compound; space group; system; theory; result
Be₂GaPN₄; I-42m; -; an optimally tuned hybrid with spin-orbit coupling; calculated E_g 5.42 eV
Rb2MgZn2Sn2S8; C2; -; r²SCAN; "elastic shear modulus 21 GPa; modulus of elasticity in tension 54 GPa"
Nb₂VSe₄; P2₁/m; -; r²SCAN; "elastic shear modulus 42 GPa; modulus of elasticity in tension 103 GPa"
monoclinic ZnMoO₄; -; -; the study of doping limits (r2SCAN, against HSE06's band edges); "CBM energy minus n-type Fermi-level pinning energy -0.15 eV; p-type doping limit above the VBM 1.73 eV"
Ag₃SbS₄; C2; (001)-oriented surface; r2SCAN+rVV10; γ_surf 0.42 J/m²
NdTbGaAlO6; P21; -; HSE; formation energy per atom -3.10 eV atom⁻¹
YCu₁₆In₈B₇Se₃₂; P-4; -; r2SCANh; mean atomic volume 21.1 Å³/atom
SrY₂Co₂Si₃O₁₂; I4₁/acd; -; r2SCAN+U; bulk modulus K 161 GPa